Calculated properties

AlB2-type YSi2 (10-10)/cubic RuS2 (100) stack; r2SCAN+rVV10 with HSE06 band edges (remark: this method failed a lab check: a barrier's change between two metals on one substrate); electron barrier: -0.00395 eV; hole barrier: 1.75 eV
Fm-3m Al(100) on P4/nmm AgLaOS(102); r2SCAN+rVV10 with HSE06 band edges (remark: this method failed a lab check: a barrier's change between two metals on one substrate); electron barrier: 0.663 eV; hole barrier: 1.73 eV
La on Ge(110); r2SCAN with HSE06 band edges; electron barrier: 0.662 eV; hole barrier: -0.00895 eV
cubic ZrRu (110)/tetragonal SrO2 (001) stack; r2SCAN+rVV10 with HSE06 band edges (remark: this method failed a lab check: a barrier's change between two metals on one substrate); electron barrier: 2.48 eV; hole barrier: 2.23 eV
tetragonal MoO2 (100)/cubic SrO (100) stack, coincidence cell 2; r2SCAN+rVV10 with HSE06 band edges (remark: this method failed a lab check: a barrier's change between two metals on one substrate); electron barrier: 3.96 eV; hole barrier: 0.818 eV
fcc Al (100)/monoclinic Al2O3 (100) stack; r2SCAN+rVV10 with HSE06 band edges (remark: this method failed a lab check: a barrier's change between two metals on one substrate); electron barrier: 2.27 eV; hole barrier: 4.37 eV [experiment: Al on Al2O3: Schottky barrier for electrons 2 eV (passive or anodic film on its parent metal, in electrolyte, internal photoemission)]
cubic Co2MnSi (111)/InSe (0001) (P-6m2) stack; r2SCAN+rVV10 with HSE06 band edges (remark: this method failed a lab check: a barrier's change between two metals on one substrate); electron barrier: 0.576 eV; hole barrier: 0.525 eV
fcc Au (111)/cubic LaAlO3 (110) stack; r2SCAN+rVV10 with HSE06 band edges (remark: this method failed a lab check: a barrier's change between two metals on one substrate); electron barrier: 1.81 eV; hole barrier: 3.06 eV
fcc Al (110)/rhombohedral InSe (0001) stack; r2SCAN+rVV10 with HSE06 band edges (remark: this method failed a lab check: a barrier's change between two metals on one substrate); electron barrier: -0.245 eV; hole barrier: 1.37 eV
Fm-3m ThSe(100) on P4/nmm BaHCl(001); r2SCAN+rVV10 with HSE06 band edges (remark: this method failed a lab check: a barrier's change between two metals on one substrate); electron barrier: 0.498 eV; hole barrier: 3.94 eV
monoclinic NbAs2 (001)/cubic GeTe (110) stack; r2SCAN+rVV10 with HSE06 band edges (remark: this method failed a lab check: a barrier's change between two metals on one substrate); electron barrier: 0.199 eV; hole barrier: 0.0826 eV
Pt deposited on AlP (001); r2SCAN with HSE06 band edges (remark: this method failed a lab check: a barrier's change between two contacts on one III–V crystal; this method failed a lab check: a barrier's change between two nitrides or other such compounds on Si or Ge); electron barrier: 0.960 eV; hole barrier: 1.30 eV
cubic TaC (100)/tetragonal SrO2 (001) stack; r2SCAN+rVV10 with HSE06 band edges (remark: this method failed a lab check: a barrier's change between two metals on one substrate); electron barrier: 3.10 eV; hole barrier: 1.60 eV
Fm-3m Au(100) on P4/nmm SnO(001), fit 2; r2SCAN+rVV10 with HSE06 band edges (remark: this method failed a lab check: a barrier's change between two metals on one substrate); electron barrier: -0.184 eV; hole barrier: 0.426 eV
rutile RuO2 (100)/cubic GaP (110) stack; r2SCAN+rVV10 with HSE06 band edges (remark: this method failed a lab check: a barrier's change between two metals on one substrate); electron barrier: 1.51 eV; hole barrier: 0.699 eV
Fm-3m Al(111) on R-3m RbTbS2(10-14); r2SCAN+rVV10 with HSE06 band edges (remark: this method failed a lab check: a barrier's change between two metals on one substrate; 4f levels left out); electron barrier: 0.822 eV; hole barrier: 2.30 eV
fcc Pt (110)/cubic RbHgF3 (110) stack, coincidence cell 2; r2SCAN+rVV10 with HSE06 band edges (remark: this method failed a lab check: a barrier's change between two metals on one substrate); electron barrier: 0.764 eV; hole barrier: 1.46 eV
single-layer HfS2 supported on Mo (110); r2SCAN+rVV10 with HSE06 band edges (remark: the sheet didn't stay whole; this method failed a lab check: a barrier's change between two contacts, against spectra); electron barrier: 0.443 eV; hole barrier: 1.61 eV
Hf (0001) bonded to HfO2 (210) (polar orthorhombic hafnia type); r2SCAN+rVV10 with HSE06 band edges; electron barrier: 1.62 eV [experiment: Hf on HfO2: Schottky barrier for electrons 2.15 eV (passive or anodic film on its parent metal, in electrolyte, internal photoemission)]
monolayer Sb2Te3 on Ta(110); r2SCAN+rVV10 with HSE06 band edges (remark: the sheet didn't stay whole; this method failed a lab check: a barrier's change between two contacts, against spectra); electron barrier: -0.151 eV; hole barrier: 0.885 eV
tetragonal NbPd3 (112)/orthorhombic PbBr2 (001) stack; r2SCAN+rVV10 with HSE06 band edges (remark: this method failed a lab check: a barrier's change between two metals on one substrate); electron barrier: 0.686 eV; hole barrier: 2.83 eV
La deposited on AlSb (110); r2SCAN with HSE06 band edges (remark: this method failed a lab check: a barrier's change between two contacts on one III–V crystal; this method failed a lab check: a barrier's change between two nitrides or other such compounds on Si or Ge); electron barrier: 0.589 eV; hole barrier: 0.982 eV
Ag(111) on In2O3(01−12) (corundum structure); r2SCAN+rVV10 with HSE06 band edges; electron barrier: 0.0939 eV [experiment: Ag on In2O3: Schottky barrier for electrons 0.22 eV (single crystal, melt-grown, cleaved in ultrahigh vacuum)]
B2 TiRe (110)/sulvanite-type Cu3VSe4 (110) stack; r2SCAN+rVV10 with HSE06 band edges (remark: this method failed a lab check: a barrier's change between two metals on one substrate); electron barrier: 0.757 eV; hole barrier: 0.940 eV
Fm-3m ZrB12(110) on Fm-3m HfO2(110); r2SCAN+rVV10 with HSE06 band edges (remark: this method failed a lab check: a barrier's change between two metals on one substrate); electron barrier: 1.54 eV; hole barrier: 3.89 eV
hexagonal LaZn5 (10-10)/orthorhombic CaTiO3 (010) stack; r2SCAN+rVV10 with HSE06 band edges (remark: this method failed a lab check: a barrier's change between two metals on one substrate); electron barrier: 0.192 eV; hole barrier: 3.73 eV
Fe (110) bonded to ZrO2 (101) (tetragonal zirconia type); r2SCAN+rVV10 with HSE06 band edges; electron barrier: 1.72 eV
Fm-3m Pd(110) on R-3m B6As(01-12); r2SCAN+rVV10 with HSE06 band edges (remark: this method failed a lab check: a barrier's change between two metals on one substrate); electron barrier: 1.75 eV; hole barrier: 1.64 eV
fcc Pd (100)/tetragonal TlInSe2 (100) stack; r2SCAN+rVV10 with HSE06 band edges (remark: this method failed a lab check: a barrier's change between two metals on one substrate); electron barrier: 0.0321 eV; hole barrier: 0.916 eV
tetragonal Pd4Se (100)/ferroelectric orthorhombic ZrO2 (210) stack, coincidence cell 2; r2SCAN+rVV10 with HSE06 band edges (remark: this method failed a lab check: a barrier's change between two metals on one substrate); electron barrier: 2.45 eV; hole barrier: 3.05 eV
tetragonal MoO2 (100)/X1-La2SiO5 (10-1) stack, coincidence cell 2; r2SCAN+rVV10 with HSE06 band edges (remark: this method failed a lab check: a barrier's change between two metals on one substrate); electron barrier: 4.21 eV; hole barrier: 2.03 eV
cubic HfN (100)/cubic BeSe (100) stack; r2SCAN+rVV10 with HSE06 band edges (remark: this method failed a lab check: a barrier's change between two metals on one substrate); electron barrier: 1.06 eV; hole barrier: 2.27 eV